First-principles data

Compound & Case & Method & Remark & Favored charge state with the Fermi energy at the 4H-SiC VBM [e] & Stable defect charge in the n-type limit (E$_{F}$ = E$_{CBM}$) of 4H-SiC [e] \\
\hline
C dangling bond with three Si back-bonds and added SH near the SiO$_{2}$ interface on the polar faces of 4H-SiC & 1.0 Å from the SiO$_{2}$/4H-SiC(000$\bar{1}$) C-face interface (interface 2), on the 4H-SiC side & HISS & one site in one model; shallow levels aren't counted; a lower structure may be missing; a nearby site is lower; a lower state of another sort isn't counted; its depth differs with its charge & 1 & 0.00 \\